Computed values

CaTeO3 (space group P21/c); r2SCAN shifted to the HSE06 gap; onset of direct absorption at 1 per μm 4.71 eV; calculated onset above band gap 0.28 eV; onset of direct absorption at 10 per μm 4.93 eV; direct absorption at 589 nm 0.00 per μm; efficiency of an ideal solar cell 0.5 μm thick by direct absorption 0.0 %